Simulation summary

* (CH₃)₃CNH₂ on Ru(0001) precovered with C8H12 (1,5-cyclooctadiene) at 1.3 per nm², 1.59 nm² cell, cod: 1,5-cyclooctadiene: r2SCAN+rVV10//rev-vdW-DF2 (remark: the same calculation in rev-vdW-DF2 missed its lab check on clean surfaces; the clean surface's cell may differ in width) weakening of adsorption relative to the clean surface (positive if weaker) 0.25 eV
* H* on Mo(321) at an acac* precoverage of 1.8 nm⁻², 1.67 nm² cell, acac: acetylacetonate: r2SCAN+rVV10//rev-vdW-DF2 (remark: the same calculation in rev-vdW-DF2 missed its lab check on clean surfaces; the layer has a lower arrangement that the search missed; the clean surface's cell may differ in width) weakening of adsorption relative to the clean surface (positive if weaker) -0.21 eV
* Ti(N(CH3)2)2Cl2 adsorbed on Si-terminated C54-TiSi2(111) precovered with 7.3 CH3 per nm², 1.36 nm² cell: r2SCAN+rVV10//rev-vdW-DF2 (remark: the same calculation in rev-vdW-DF2 missed its lab check on clean surfaces; the surface itself rearranges; the layer rearranges into a lower form than its reference; an adsorbed state may be short-lived; the layer has a lower arrangement that the search missed; may include a further rebuilding of the surface; it binds differently on the clean surface) weakening of adsorption relative to the clean surface (positive if weaker) 1.39 eV